First-principles data

| Formula | Space group | System | Functional | Remark | Energy relative to the ferromagnetic start [meV per Mn atom] |
|---|---|---|---|---|---|
| titanite-type MnSi$_2$O$_5$ | - | no spin | PBEsol+U | doubtful: it includes the strain energy of another functional's geometry | 4317 |
| Zr$_3$Mn$_8$Si | #156 | no spin | rSCAN | doubtful: it includes the strain energy of another functional's geometry | 62.50 |
| Mn$_2$P | #189 | no spin | DFT (r2SCAN) | - | 590.0 |
| YMn2Ge2C | P4/mmm | no spin | RPBE | doubtful: it includes the strain energy of another functional's geometry | 32.11 |
| Mn$_2$GaSi | #31 | no spin | DFT (r2SCAN) | doubtful: it includes the strain energy of another functional's geometry | 607.6 |
| Mn$_2$PCl | #156 | spins alternating (0001) planes | PW91 | doubtful: it includes the strain energy of another functional's geometry | 143.2 |
| RbMnBr$_3$ | #194 | spins alternating (0001) planes | LDA+U | doubtful: it includes the strain energy of another functional's geometry | -49.06 |
| hübnerite (manganese tungsten oxide) | - | nonmagnetic calculation | PBE0 | doubtful: it includes the strain energy of another functional's geometry | 4266 |
| Mn$_3$GaN | #221 | no spin | SCAN | doubtful: it includes the strain energy of another functional's geometry | 431.3 |
| MnPd$_2$Sb | #123 | no spin | AM05 | doubtful: it includes the strain energy of another functional's geometry | 929.4 |
| MnP$_2$O$_7$ | #176 | no spin | DFT-LDA | doubtful: it includes the strain energy of another functional's geometry | 1476 |
| L12 MnZn$_3$ | #221 | no spin | DFT (r2SCAN) | doubtful: it includes the strain energy of another functional's geometry | 1185 |